At the DFT-LDA level, tetragonal Mo2RuIr5Al4 (I4/mmm, No. 139) (remark: doubtful: it includes the strain energy of another functional's geometry) shows a mixing energy relative to MoIr3Al2 and MoRu3Al2 in the P4/mmm structure of -15.80 meV per atom. At the r2SCAN+SOC level, cubic PtAg3 (Pm-3m, No. 221) shows an electronic DOS in a window of about ±0.2 eV centered on the Fermi energy of 0.304 states/eV per atom and an average Fermi velocity of 8.924 10⁵ m/s. At the r²SCAN level, InAl5As4P2 (P3m1) shows a volume of 23 A^3/atom. According to HSE, trigonal SnGe3C2 (P3m1, No. 156) (-0.8% biaxial strain in the (0001) plane) has a volume of 17 A^3/atom. According to LAK, tetragonal MgZrN2 (I41/amd, No. 141) (remark: doubtful: it includes the strain energy of another functional's geometry) has an E_form of -1.6 eV/atom. At the PET-OMAD-S (machine-learned potential) level, tetragonal In4AlAs5 (I-4m2, No. 119) shows a bulk modulus B of 55 GPa. As measured, unstrained Ba2GeO4 (orthorhombic, Pnma) has a refractive index of 1.83 (at 589 nm, least principal value). At the G0W0+BSE level, tetragonal Ba2GeO4 (dibarium germanate) (I4/mmm, No. 139) (on the lattice of Ba2SnO4) shows a n at 589 nm including e–h interaction of 2.102. According to r²SCAN, rhombohedral CsRbPdH2 (R3m, No. 160) has a volume of 31 A^3/atom. According to HSEsol, AgMg2AlTe4 (I-42m) (at 1.5 GPa) (remark: without LO-TO splitting) has a highest phonon wavenumber at q = 0 (without LO–TO splitting) of 327 cm^-1. At the HSE level, WCu2Ag (P4/mmm) (remark: without LO-TO splitting) shows a highest phonon wavenumber at q = 0 (without LO–TO splitting) of 211 cm^-1. According to HSE, tetragonal Mg6ZnGa (I4/mmm, No. 139) has an electronic DOS in a window of about ±0.2 eV centered on the Fermi energy of 0.330 states/eV per atom. According to MS1, Ta3V2W (Cmmm) has a volume of 16 A^3/atom. Experimentally, Al2O3 (C2/m) has a band gap of 7.4 eV (θ). According to DFT-LDA, theta-aluminum(III) oxide has a computed band gap of 4.7 eV. At the GGA-PBEsol level, monoclinic MnCo2Ni2 (C2/m, No. 12) shows a bulk modulus B of 133 GPa. At the rVV10 level, rhombohedral SnSbSe3 (R-3, No. 148) shows a density of 5.390 g/cm3, a mean nearest-neighbour distance of 2.681 Å, a cell length a of 7.098 Å, a c of 20.23 Å and a ⟨d⟩ from the Sn site to its 4 NNs of 2.662 Å. At the r²SCAN level, orthorhombic Cd5Se3Te2 (Imm2, No. 44) (on the lattice of Hg5Se3Te2) shows a mean nearest-neighbour distance of 2.708 Å and a ⟨d⟩ from the Cd site to its 4 NNs of 2.747 Å. According to r2SCANh, AlTe (R-3m) has a computed smallest valence-to-conduction band gap at the same k-point of 2.484 eV. According to GGA-PBEsol, tetragonal Mg2AgAlS4 (I-42m, No. 121) has a volume of 22 A^3/atom. At the PET-OMat-S (machine-learned potential) level, ScTiInAl (I4/mmm) (on the lattice of ZrScInAl) (remark: without LO-TO splitting) shows a highest phonon wavenumber at q = 0 (without LO–TO splitting) of 261 cm^-1. According to HSE, tetragonal Sr2FeO2F2 (I4/mmm, No. 139) has a c44 of 37.45 GPa, a highest spin moment of any atom of 3.570 Bohr magnetons, an isotropic Poisson ratio (VRH) of 0.282, an aggregate compressional wave velocity VP of 5.787 km s⁻¹, a speed of sound (shear waves, polycrystal) of 3.190 km s⁻¹ and a Debye temperature from elastic constants of 430.1 K. According to BEEF-vdW, MgTiZn2 (Fm-3m) has a lowest ω_opt(Γ) (< 0 if imaginary) of 154.8 cm^-1. Measurements on AlB2 (P6/mmm) find a = 3.005, c = 3.25 Å (hexagonal) and a density of 3.19 g/cm³ (298 K). At the r²SCAN level, hexagonal AlB2 (aluminium diboride) (P6/mmm, No. 191) shows a cell length a of 2.993 Å, a c of 3.262 Å, a density of 3.190 g/cm3, a mean nearest-neighbour distance of 1.944 Å and a mean bond length at the Al site for 12-fold coordination of 2.376 Å. At the GGA-PBEsol level, trigonal SrMg2H6 (P-31m, No. 162) shows a Voigt–Reuss–Hill shear modulus of 20.86 GPa, an E_VRH of 52.99 GPa, a c11 of 76.34 GPa, a c12 of 26.10 GPa and a c13 of 22.97 GPa. According to HSE, rhombohedral Pt4S7Te (R3m, No. 160) has a c13 of 35.47 GPa, a c33 of 114.3 GPa, a c44 of 29.30 GPa, an isotropic Poisson ratio (VRH) of 0.281, an aggregate compressional wave velocity VP of 3.707 km s⁻¹ and a speed of sound (shear waves, polycrystal) of 2.045 km s⁻¹.